Computed values

Ti2Cr2C3 (C2/m), (110) surface, 11.3 Å film by DFT (PBEsol) => density of electronic states g(E) within roughly 0.2 eV on either side of the Fermi level 0.675 states/eV per atom
AuNb2Ta3 (101) surface (P4/mmm), 12.6 Å thick by HSE06 hybrid DFT => density of electronic states g(E) within roughly 0.2 eV on either side of the Fermi level 0.748 states/eV per atom
La3PtTe2 (I4/mmm) by DFT (PBEsol) => density of electronic states g(E) within roughly 0.2 eV on either side of the Fermi level 1.004 states/eV per atom, Voigt–Reuss–Hill shear modulus 26.67 GPa, polycrystalline Young's modulus (Hill) 70.05 GPa, elastic modulus C11 84.20 GPa, elastic modulus C12 61.97 GPa, elastic modulus C13 33.45 GPa
CoTi2Zn (110) surface (P4/mmm), 8.5 Å thick by r2SCAN meta-GGA => density of electronic states g(E) within roughly 0.2 eV on either side of the Fermi level 0.741 states/eV per atom, spin polarisation in the vicinity of the Fermi level 26.06 %, maximum site-projected spin moment 1.552 Bohr magnetons
Au2Ta3 (001) surface (I4/mmm), 7.6 Å thick by DFT-LDA => density of electronic states g(E) within roughly 0.2 eV on either side of the Fermi level 0.992 states/eV per atom
AlCMo2 (11-20) surface (R3m), 6.0 Å thick by r2SCAN+SOC => density of electronic states g(E) within roughly 0.2 eV on either side of the Fermi level 0.813 states/eV per atom
AlLa3Zn2, (110)-oriented film, t ≈ 13 Å, outermost Al atoms replaced with In by r2SCAN meta-GGA => density of electronic states g(E) within roughly 0.2 eV on either side of the Fermi level 0.782 states/eV per atom
AlMo5Nb6 (001) surface (Immm), 20.3 Å thick by r2SCAN meta-GGA => density of electronic states g(E) within roughly 0.2 eV on either side of the Fermi level 0.726 states/eV per atom
NiCu2Al2, (0001) film, about 10 Å thick (on the ordered crystal's own axes) by HSE12s => density of electronic states g(E) within roughly 0.2 eV on either side of the Fermi level 0.379 states/eV per atom
rutile MoO2 (P42/mnm), (101) surface, 5.2 Å film by DFT-LDA => density of electronic states g(E) within roughly 0.2 eV on either side of the Fermi level 0.396 states/eV per atom, maximum site-projected spin moment 0.000 Bohr magnetons
InNTi3 (100) surface (C2/m), 17.7 Å thick by r2SCAN meta-GGA => density of electronic states g(E) within roughly 0.2 eV on either side of the Fermi level 0.750 states/eV per atom
Ba5CaMg4 (P4/mmm), (101) surface, 12.7 Å film by DFT (PBEsol) (remark: doubtful) => density of electronic states g(E) within roughly 0.2 eV on either side of the Fermi level 1.239 states/eV per atom
CuSn2 (100) surface (Pnma), 10.7 Å thick by SG4 => density of electronic states g(E) within roughly 0.2 eV on either side of the Fermi level 0.415 states/eV per atom
GePtRu3Si3, (110)-oriented film, t ≈ 11 Å, outermost Si atoms replaced with V by EV93 => density of electronic states g(E) within roughly 0.2 eV on either side of the Fermi level 0.549 states/eV per atom, spin polarisation in the vicinity of the Fermi level 13.75 %, maximum site-projected spin moment 1.269 Bohr magnetons
S4V5 (101) surface (I4/m), 5.9 Å thick by DFT (PBEsol) => density of electronic states g(E) within roughly 0.2 eV on either side of the Fermi level 0.703 states/eV per atom
PPdSc (10-10) surface (P-62m), 5.7 Å thick by r2SCAN+SOC => density of electronic states g(E) within roughly 0.2 eV on either side of the Fermi level 0.468 states/eV per atom